First-principles data

Compound  Symmetry  Functional  Result
monoclinic BS5Th6  No. 12  DFT-r2SCAN  minimum thorium–boron bond distance d_min 2.72 Å; minimum thorium–sulfur bond distance d_min 2.87 Å
tetragonal AuBi4Mg10  No. 87  r2SCAN+rVV10  mean atoms-in-molecules (AIM) basin volume for Mg 8.8 Å³; mean atoms-in-molecules (AIM) basin volume for Au 64.4 Å³; mean atoms-in-molecules (AIM) basin volume for Bi 61.8 Å³
triclinic CsI6PbV  No. 1  r2SCAN+U+rVV10  m(V) 2.00 Bohr magnetons
monoclinic AuNb2S6  No. 12  r2SCAN+rVV10  single-crystal elastic constant C44 28.6 GPa; single-crystal elastic constant C55 16.6 GPa; single-crystal elastic constant C66 9.7 GPa; single-crystal elastic constant C15 5.2 GPa; single-crystal elastic constant C25 2.3 GPa; single-crystal elastic constant C35 18.1 GPa
cubic GeIrRuZn  No. 216  DFT-r2SCAN  minimum iridium–zinc bond distance d_min 2.60 Å; minimum ruthenium–germanium bond distance d_min 2.60 Å; minimum ruthenium–zinc bond distance d_min 2.60 Å
monoclinic BaH4I2O10·2H2O  No. 15  r2SCAN shifted to the HSE06 gap  n∞ 1.75; high-frequency dielectric constant ε∞ 3.05; 589 nm refractive index 1.77; long-wavelength birefringence 0.055; optical anisotropy Δn (589 nm) 0.058; νd 38
hexagonal BaNi4Sn2Sr  No. 187  DFT-r2SCAN  formation energy from the elements -0.31 eV/atom
orthorhombic IrZnZr2  No. 38  DFT-r2SCAN  interband imaginary permittivity ε″ at 3 eV 15; interband imaginary permittivity ε″ at 5 eV 9.4